Calculated properties

Within LAK with a full core hole on r²SCAN geometries, an O atom (neighbours Ga at 1.82 Å (which has 5 O), Ga at 1.89 Å (4 O), In at 2.09 Å (5 O)) in low-density amorphous InGaZnO4 (5.24 g/cm³) (quenched structure 7 without defects, reorganized into a lower-energy form, spectrum broadened by 1 eV, energy scale aligned using the measured ZnO peak) (remark: not checked against measurements; a learned potential made the glass) is found to have a maximum cross-section σ_max of the 1st of 2 O K-edge absorption peaks of 0.81 Mb and a σ_peak (O K-edge, 2nd of 2 peaks) of 1.18 Mb.
HBr on hydroxylated α-Al2O3 (0001) with 5.1 on-top OH and 5.1 bridging OH groups per nm² (molecular adsorption, coverage 0.73 nm⁻²) was studied in HSE06-D3//r²SCAN+rVV10 (remark: not checked against measurements; at best metastable, as a reacted form is lower in r2SCAN+rVV10), where its adsorption energy (negative if bound) equals -0.31 eV.
ZnTe (F-43m) with Li on 1.56% of the Zn sites (2.8×10²⁰ cm⁻³) (periodic array of neutral dopants, at the undoped r2SCAN+rVV10 lattice, no spin-orbit coupling) was studied in TASK on r²SCAN geometries (remark: not checked against measurements), where its CBM-referenced L-valley energy of the dopant-free host equals 0.262 eV and its shift of the L-point conduction band valley relative to EC after doping equals -0.004 eV.
Within r2SCAN meta-GGA, Ge_Si in RhSi (#62) (chemical potentials bounded by the elemental phases or spontaneous vacancy formation, competing compounds not considered) (remark: not checked against measurements) is found to have a solution energy of Ge under Rh-rich conditions, relative to bulk Ge of -1.05 eV and a solution energy of Ge under Si-rich conditions, relative to bulk Ge of 0.65 eV.
Within HSE06 hybrid DFT, Bi on In's site in bixbyite In2O3 (Ia-3) (C2-symmetric In site, charge +2) is found to have an on-site force constant of Bi along the softest direction of 27.9 eV/Å², an on-site force constant of Bi along the intermediate principal axis of 30.9 eV/Å² and an on-site force constant of Bi along the stiffest direction of 34.4 eV/Å².
Within ωB97M-V//r²SCAN+rVV10, the ligand transfer F* + SiF2Cl2 → Cl* + SiF3Cl, which hands Cl to a top Hf atom (originally bonded to 5 F and 3 O) on fluorine-terminated m-HfO2(-111) with a F surface density of 18.3 nm⁻² (cell area 1.31 nm²) (remark: not checked against measurements; other bonds change too; the product has a lower form; the starting site has a lower form; the surface is metastable, as it has a lower form) is found to have an energy of reaction between the separated reactants and the separated products of 0.68 eV and a ΔE_des of the gaseous product of 0.86 eV.
The etch step (*O)2Si(OH)2 + HF(g) → (*O)2SiF(OH) + H2O(g) (HF replacing OH) on amorphous SiO2 with an OH coverage of 4.1 nm⁻² (Si site with initial Si–O bond lengths of 1.60, 1.63, 1.64 and 1.64 Å, cell area 1.45 nm²) was studied in ωB97M-V//r²SCAN+rVV10 with a CCSD(T) cluster correction (remark: r2SCAN+rVV10 missed its lab check on barriers; one patch of a glass that a learned potential made; one site of one small amorphous model; the surface is metastable, as it has a lower form), where its activation energy from the adsorbed state equals 1.17 eV.
polar orthorhombic (Pca21) HfO2 with Be on 3.12% of the cation sites and compensating vacancies on 1.56% of the O sites (biaxially strained (-2%) (001) film, single Hf31BeO63 SQS, coherent polarization reversal by exchange of the polar and nonpolar spacer layers) was studied in HSE06 on r²SCAN+rVV10 geometries, where its calculated band gap (at the transition state) equals 5.98 eV.
Within a collision-limit estimate on PBE0-D3(BJ), the gas-phase reaction LaCp2(hmds) → LaCp2 + hmds (hmds: bis(trimethylsilyl)amido) (remark: not checked against measurements) is found to have a log10 k∞ (s⁻¹), upper bound, 200 °C of -27.5, a log10 k∞ (s⁻¹), upper bound, 300 °C of -18.7 and a log10 k∞ (s⁻¹), upper bound, 400 °C of -12.6.
Within r²SCAN+rVV10, Nb single atom on defective free-standing 1H-WSe2 monolayer with a four-atom vacancy (1 W + 3 neighbouring Se) cut from the upper side (adatom arriving from the upper side, at its relaxed position) (remark: this method missed its lab check) is found to have a h above the central plane of the sheet of -0.16 Å.
Within r²SCAN+rVV10, one O atom on a suspended h-BN monolayer with a B-centred tetravacancy (the B and its three nearest neighbours removed) (remark: r2SCAN+rVV10 missed the one such barrier measured; the atom falls into the opening, which then holds it; leaving the opening costs more) is found to have a penetration barrier through the sheet from the landing site of 0.00 eV.
the surface reaction CoF2_ads → CoF_ads + F_ads on CoSi2(110), Co/Si termination was studied in optB88-vdW//rev-vdW-DF2 (remark: this method puts whole depositions too far uphill), where its reaction energy E_rxn, non-interacting separate adsorbates equals -0.89 eV.
The etch step (*Ge)(*Si)(*SiH)GeH + H2O(g) → (*Ge)(*SiH)GeH(OH) + *SiH (H2O breaking the Ge-Si back bond) on Si0.5Ge0.5(100)-(2×1), with one H on each dimer atom (at the Ge that starts bonded to H at 1.54, Si at 2.40, Si at 2.46 and Ge at 2.44 Å, whose 2.40 Å bond breaks, 1.22 nm² cell) was studied in RPBE//r²SCAN+rVV10 (remark: r2SCAN+rVV10 missed its lab check on barriers; one random arrangement of the alloy), where its activation energy from the adsorbed state equals 1.81 eV, its relative TS energy (separated reactants = 0) equals 1.93 eV, its activation energy of the reverse reaction equals 0.98 eV and its overall Ea (max. rise from any state to a later state) equals 1.93 eV.
polar Pca2₁ ZrO2 with cation-site V and anion-site N fractions of 6.25% and 3.12% respectively (zero stress, one Zr30V2O62N2 special quasirandom structure (SQS)) was studied in HSE06 hybrid DFT (remark: not checked against measurements), where its B_VRH equals 184 GPa and its shear modulus G (VRH) equals 95 GPa.
Within LDA on r²SCAN+rVV10 geometries, an unsupported (101) nanosheet comprising 8 cationic layers of orthorhombic Pca21-ZrO2 (polar c axis, O-rich positive face and O-poor negative face, 1 O²⁻ each way per 37 Å² cell) (remark: not checked against measurements; includes the effect of the field from its faces' net charge; the bare film is only metastable) is found to have an energy change relative to the bare film per pair of surface charges added (negative = favorable) of -0.485 eV.
Within r2SCAN meta-GGA, an O atom (bonded to 2 In and 2 Zn; 3.45 Å from the defect) at an O vacancy with one H 2.5 Å away (charge -1; as H on metal; the missing O was bonded to 1 In and 3 Zn; the metals nearest to the vacant site are Zn at 1.5 Å, Zn at 1.7 Å, In at 2.1 Å, Zn at 2.1 Å and Zn at 3.1 Å) in amorphous oxide of In and Zn in the atomic ratio 1:3 (remark: not checked against measurements; a learned potential made the glass; it may ionize in a larger cell; metals trap two of the electrons, and in HSE06 such forms are almost never as stable as charge +1; without the cell's charged background, about 0.2 eV higher per unit of positive charge; with the core hole its sign may differ) is found to have an O 1s BE shift (initial state only) vs. mean O BE of the defect-free film of 0.25 eV and a defect-induced initial-state shift in the O 1s binding energy of the same atom of 0.02 eV.
interstitial O near the interface of amorphous HfO2 on amorphous SiO2 (5.3 Å into the amorphous HfO2 from interface 1, bonded to 2 O at charge +2, bonded to 3 Hf at charge -2) was studied in HSE06 hybrid DFT (remark: one site in one model; a metastable level; this method missed its lab check), where its Et − Ev (+2/+1), a-HfO2 equals 1.45 eV, its trap depth below the conduction band of amorphous HfO2, +2/+1 transition equals 4.10 eV, its Et − Ev (+2/+1), a-SiO2 equals 2.19 eV and its trap depth below the conduction band of amorphous SiO2, +2/+1 transition equals 5.28 eV.
AlN:Li,V (12.5 and 12.5 cat%, respectively), layered hexagonal structure with the layers fixed flat (zero stress, one Al36Li6V6N48 special quasirandom structure (SQS)) was studied in r²SCAN+rVV10, where its volume/cation equals 19.68 Å^3 and its ratio of the c to the a lattice parameter equals 1.259.
The removal of one surface atom as CH2(g) on diamond(100)-(2×1) with one H per dimer atom, HF coverage 1.0 nm⁻² (cell area 1.01 nm²) was studied in r²SCAN+rVV10 (remark: not checked against measurements; a rebuilt layer, which a real surface needn't reach; an upper bound), where its removal energy of the most easily removed site found, with surface species providing any ligands equals 5.91 eV.
Within GGA-PBEsol, the band of the Mo-F stretch of F bonded to Mo (mixed with the Al-F stretch of F bonded to Al and Mo; one mode per cell) at the reacting site after the step MoF6 → MoF5* + F* on clean (111) surface of aluminum (simulation cell of 1.1 nm²) (remark: not checked against measurements; the product may have lower forms) is found to have an integrated IR absorption intensity per cell, polarised along the surface normal of 140 km/mol.
O-deficient, Mg-doped monoclinic HfO2 (P21/c), 6.25% of cation sites holding Mg and 3.12% of O sites empty for charge neutrality (εxx = εyy = -2% referred to the polar phase's (001) plane, this phase's own lowest-energy orientation, one SQS realization, Hf30Mg2O62) was studied in HSE06 on r²SCAN+rVV10 geometries (remark: not checked against measurements), where its calculated band gap (counting any defect levels) equals 5.48 eV.
A Zn atom (bonded to 4 O; to 5 O without the defect; 2.23 Å from the defect) at an O vacancy with one H 4.4 Å away (charge -1; as H on metal; the missing O was bonded to 2 In and 2 Zn; the metals nearest to the vacant site are In at 1.8 Å, In at 2.0 Å, Zn at 2.2 Å, Zn at 3.2 Å and In at 3.5 Å) in amorphous oxide of In and Zn in the atomic ratio 2:1 was studied in r2SCAN meta-GGA (remark: not checked against measurements; a learned potential made the glass; the structure isn't a minimum in HSE06; it may ionize in a larger cell; metals trap two of the electrons, and in HSE06 such forms are almost never as stable as charge +1; without the cell's charged background, about 0.2 eV higher per unit of positive charge; with the core hole its sign may differ), where its Zn 1s BE shift (initial state only) vs. mean Zn BE of the defect-free film equals 0.44 eV and its defect-induced initial-state shift in the Zn 1s binding energy of the same atom equals 0.63 eV.
Within r²SCAN+rVV10, tetragonal (P42/nmc) ZrO2 with Ca on 6.25% of the cation sites and Ta on 12.5% of the cation sites (stress-free, one quasi-random Zr26Ta4Ca2O64 cell) is found to have an ECN(Ta) of 5.7, an average first-shell bond length of Ta of 2.002 Å, an ECN(Zr) of 6.6, an average first-shell bond length of Zr of 2.149 Å, an ECN(Ca) of 7.6 and an average first-shell bond length of Ca of 2.338 Å.
Within HSE06 hybrid DFT, Ni_Ga in zinc blende GaP (total spin moment of 3 μB in the 0 charge state and 2 μB in the -1 charge state) (remark: from an extrapolated curve; such barriers missed their lab check, and real ones can be far lower) is found to have a classical hole capture barrier at charge -1 from the configuration coordinate diagram of 0.05 eV.